First-principles data

Calculations on CaF2-type CoSi2 ((001) biaxial strain, ε = +1.6%) with DFT (r2SCAN) yield an electronic DOS in a window of about ±0.2 eV centered on the Fermi energy of 0.327 states/eV per atom and a mean Fermi velocity ⟨vF⟩ of 7.788 10⁵ m/s. Calculations on Pd2Te2SeS (P3m1, trigonal) (P3m1-ordered, unlike-pair fraction 38%) with DFT (PBE) (remark: doubtful: it includes the strain energy of another functional's geometry) yield a heat of formation of -0.22 eV per atom.